We ran ωB97M-V//ωB97X-D3(BJ) on gas-phase negative ion formation via e⁻ + ZrClBr → ZrBr + Cl⁻ (remark: not checked against measurements; a ground state's spin is unsure) and found that its Eth (thermochemical, 0 K) is 1.77 eV. When the electron-impact fragmentation of SnCl₂Br gas into the cation SnClBr⁺ and the atomic anion Cl⁻ is calculated with CCSD(T)//ωB97X-D3(BJ) (remark: not checked against measurements), the Eth (thermochemical, 0 K) is 8.05 eV.